Computed values

Q: What does WC give for MgYIn₂O (magnesium yttrium indium oxide) (P4/mmm) (remark: doubtful: it includes the strain energy of another functional's geometry)?
A: The mixing enthalpy with respect to Pm3̄m MgY₃O and Pm3̄m MgIn₃O is -271.3 meV atom⁻¹.